Simulation summary

orthorhombic Sr2OTe (space group Cmcm, #63) / DFT-LDA / calculated band gap: 1.29 eV
Sn2SiGeO8 (space group I-4m2) / PBE0 / calculated band gap: 4.41 eV
KCaAs (space group P4/nmm), (100) surface, 5.1 Å film / HSE / calculated band gap: 1.18 eV
hexagonal Y2Pt3Cu (space group P6_3/mmc, #194) / HISS / calculated band gap: 0.00 eV
NbNiTe5 (space group Cmcm) / HSE06+D3(BJ) / calculated band gap: 0.00 eV
orthorhombic TiPt2 (space group Immm, #71) / r²SCAN / calculated band gap: 0.00 eV
tetragonal LaHf2Ir2 (space group I4/mmm, #139) / mTASK / calculated band gap: 0.00 eV
orthorhombic ZrCoSi3 (space group Cmmm, #65), (1 0 0) slab, film 5.7 angstroms in thickness / HSE / calculated band gap: 0.00 eV
tetragonal Mn4Fe3CoAl4 (space group I4mm, #107) / PBEsol+DMFT / calculated band gap: 0.00 eV
hexagonal Zr2N2Se (space group P6_3/mmc, #194), (10-11) slab, film 12.2 angstroms in thickness / HSE / calculated band gap: 1.83 eV
Sc3RhGaAl2Sn2, (010) film, ~12 Å thick ({10-10} of the parent hexagonal lattice), outermost Sc replaced by Hf / HSE / calculated band gap: 0.00 eV
monoclinic LaGaTeS (space group Pm, #6) / HSE / calculated band gap: 1.76 eV
orthorhombic Sr2PdAuIn4 (space group Amm2, #38), (0 1 0) slab, film 11.4 angstroms in thickness / BEEF-vdW / calculated band gap: 0.00 eV
rhombohedral Hf2PSe2 (space group R-3m, #166), sheet, N = 3 layers / r2SCAN+D3(BJ) / calculated band gap: 0.00 eV
Rb2WBr6 (space group Fm-3m) / GGA-PBEsol / calculated band gap: 0.00 eV
orthorhombic La2Cu2O5 (space group Pbam, #55) / HSE / calculated band gap: 0.00 eV